Computed values

| Compound | Space group | Case | Functional | Result |
|---|---|---|---|---|
| VTaO₄ | Cmmm, no. 65 | (010) face, 13.5 Å thick film | DFT-PBE | magnetic moment per atom 0.33 μB/atom |
| tetragonal barium tungstate | - | (001) face, 9.7 Å thick film | HSE06@PBE | electron affinity χ 1.90 eV |
| ordered Sr₀.₅Ca₀.₅Te | P4/mmm, no. 123 | (110) face, 19.4 Å thick film | DFT-PBEsol | IP 4.52 eV |
| C16 Zr₂Ni | I4/mcm, no. 140 | (101) face, 4.1 Å thick film | DFT-PBE | near-Fermi-level density of states (DOS, window half-width ≈ 0.2 eV) 1.249 states/eV per atom |
| Na₃PN₂O₆ | Imm2, no. 44 | (010) face, 5.2 Å thick film | DFT-r2SCAN | surface formation energy 0.28 J m-2 |
| Li₃AgC₂O₆ | P1, no. 1 | - | SevenNet-0 (machine-learned potential) | formation enthalpy -1.61 eV atom⁻¹ |
| MgCdHgZnS4 | P3 | - | DFT-PBEsol | me* 0.13 m₀ |
| VMoN₂ | P3̄m1, no. 164 | (101̄0) face, 4.8 Å thick film | DFT-r2SCAN | near-Fermi-level density of states (DOS, window half-width ≈ 0.2 eV) 0.474 states/eV per atom |